interstitial N at the Σ9 (221)[1-10] symmetric tilt grain boundary in CsCl-type NiAl (one solute atom per 0.74 nm²) was studied in RPBE (remark: not checked against measurements; on the faces it's nearly two separate defects; the cut leaves faces that lie above the crystal's plain ones), where its Rice-Wang ΔW_sep per solute, most favorable free-surface site on either side of the fracture (< 0 embrittling) equals -0.94 eV.
interfacial N at coincident Rh(111)/TiN(001) (1 solute per 1.00 nm², 16:11 surface unit cell match, twist angle 4.3°, TiN strain 2.4% and -0.8%) was studied in RPBE (remark: the same calculation in r2SCAN missed its lab check; an idealized interface, with no sites tried inside the TiN), where its Δ(2γ_int) per solute atom in the Rice-Wang model, solute on the TiN fracture surface (negative = embrittling) equals 0.33 eV.